DFT results

formula  space group  functional  average plasma frequency [eV]
ScZr$_3$N$_4$  R$\bar{3}$m  r2SCAN, from the Fermi surface  6.66
BiIn$_2$Te$_3$  P$\bar{3}$m1  r2SCAN+rVV10, from the Fermi surface  4.12
NaPb$_4$S$_5$  Immm  r2SCAN+rVV10, from the Fermi surface  2.47
Ca$_4$GaSn$_3$  Pmm2  r2SCAN+rVV10, from the Fermi surface  2.40